At the GGA-PBEsol level, the Sn_Sb defect (next to 4 Ga) in orthorhombic AlGa3Sb4 [C222_1, No. 20] (1/16 substitution) (remark: doubtful) shows a substitution energy of 0.5 eV. According to rVV10, a 2D sheet of monoclinic Mo4S5Se2Te [Pm, No. 6] (3L) has a conduction-band effective mass of 0.59 m0. According to mBEEF, the neutral F_i defect in monoclinic O4TaV [C2/m, No. 12] (36-atom simulation cell) has a net spin magnetization integrated over the cell of 11 μB and a largest on-site spin moment of 1.913 μB. At the SevenNet-l3i5 (machine-learned potential) level, a neutral Te interstitial in Cd6Se5Te [Pmm2] (24-atom cell, from the pure elements) shows an E_f of 1.5 eV. According to r²SCAN+rVV10, a sheet of HfTa2SnSe8 [P2/m] (1 layer) has a theoretical VBM–CBM gap of 0.0 eV. At the PBEsol+DMFT level, monoclinic MoS2Te2V [Cm, No. 8] shows a largest paramagnetic-state d-shell local moment at long times of 0.675 μB, a maximum instantaneous local moment of a d shell of 1.934 μB and a quasiparticle mass enhancement of 1.631. According to r2SCAN meta-GGA, the Fe_Nb defect in tetragonal Br2Cs2I4Nb [I4/mmm, No. 139] (1/4 substitution) has a substitution energy of 0.5 eV. According to HSE06 hybrid DFT, RaPo3 [P4/mbm] (remark: doubtful: the k-points may have missed a band edge, or a crossing of bands) has a theoretical smallest direct gap of 1.190 eV. At the PET-OMat-S (machine-learned potential) level, rhombohedral GaNiO6SiSn [R3, No. 146] shows a Hill shear modulus of 70.35 GPa, a Young's modulus (Voigt–Reuss–Hill average) of 183.3 GPa, a single-crystal elastic constant C11 of 288.3 GPa, a single-crystal elastic constant C12 of 139.3 GPa, a single-crystal elastic constant C13 of 75.49 GPa and a single-crystal elastic constant C33 of 251.8 GPa. At the r²SCAN+D3(BJ) level, the Ag_Zn defect (site 1 of 2) in rhombohedral In2S5Zn2 [R3m, No. 160] (1/8 substitution) shows a lattice parameter along the a axis of 3.858 Å, a unit cell dimension c of 46.05 Å, a mean dopant-site bond length (CN = 4) of 2.471 Å and a change in cell volume per atom of 1.134 %. At the HSE06 hybrid DFT level, NaLi3B4C4 [P-6m2] shows a theoretical VBM–CBM gap of 0.0 eV. According to PET-OMat-S (machine-learned potential), the (10-10) surface of Mg3ZnAl3Ge2 [P-62m] (5.8 Å film) has a surface energy γ of 0.8 J m⁻².